{"formula": "GaAs", "case": "Si–O complex (Si_As–O_As), charge 0", "xc": "r²SCAN", "remark": "such values missed their lab check; one k-point can split like atoms by about 0.3 eV", "initial-state As 3d core-level binding-energy shift relative to the perfect crystal, averaged over 2 atoms 4.3 Å from the defect center [eV]": 0.08, "mean As 3d BE shift vs. defect-free bulk in the initial-state approximation (2 atoms 5.1 Å from the defect centre, lower-valued of 2 groups at this distance) [eV]": 0.01, "average initial-state As 3d core-level shift (CLS, binding-energy scale) from pristine bulk for 2 atoms in the shell 5.1 Å from the defect center, higher in value of the shell's 2 environments [eV]": 0.11, "As 3d binding energy shift relative to defect-free bulk in the initial-state approximation (single atom 5.8 Å from the defect centre) [eV]": 0.04}